Calculated properties

Ni3ZnGaGe (P-6m2); DFT-r2SCAN; ΔH_f -0.3 eV per atom
BaZnSb2 (I4/mmm); r2SCAN+rVV10; calculated bandgap 0.0 eV